GLLB-SC run on Al₂BP₃ (space group I4̄m2, #119), +6.75% shear strain between [110] and [001] finished: computed VBM–CBM gap = 1.33 eV
rVV10 run on NbO2 (space group Cm) finished: computed VBM–CBM gap = 0.00 eV [measured: NbO2 (I41/a): band gap 0.88 eV]